Computed values

DFT-PBE gives LiSr2RuO6 (I4/m, No. 87) a computed bandgap of 0.00 eV. r2SCANh predicts that K2CdGeO4 (I-4, No. 82) has a computed bandgap of 3.86 eV. r2SCAN+rVV10 gives Mn4CBr4 (I-4) a computed bandgap of 1.74 eV. r2SCAN+rVV10 gives CaCo2O4 (P21/m, No. 11) a computed bandgap of 1.79 eV. r2SCAN+rVV10 gives KBe2F5 (P31m, No. 157) a computed bandgap of 7.84 eV. hybrid DFT (HSE06) predicts that RaCd2I4F2 (R-3m, No. 166) has a computed bandgap of 3.41 eV. DD-r2SCANH with spin-orbit coupling gives Fr2TaOF5 (I4mm, No. 107) a computed bandgap of 9.44 eV. r2SCAN+rVV10 predicts that Mn2MoCl7 (C2, No. 5) has a computed bandgap of 1.99 eV.